First-principles data

PBEsol predicts that Rb2Al2Se3S (P1) (at 3 GPa) has a V/N of 26.3 Å³ per atom.
r2SCAN predicts that GaBPAs (R3m) (+2.4% biaxial strain in the (0001) plane) has a V/N of 17.6 Å³ per atom.
r²SCAN+D3(BJ) predicts that rhombohedral CaBiO3 (R-3) has a V/N of 15.0 Å³ per atom.
SevenNet-l3i5 (machine-learned potential) gives hexagonal YNiIn (P-62m) (+2% biaxial strain in the (10-10) plane) a V/N of 20.7 Å³ per atom.